compound & symmetry & method & remark & alloy formation enthalpy from the Pm parent compounds ScAl$_{3}$N$_{4}$ and ScB$_{3}$N$_{4}$ [meV per atom] \\
\hline
ScAl$_{2}$BN$_{4}$ & Pm & SCAN+rVV10 & doubtful: the cell and its end members may not have kept one structure & 165.8 \\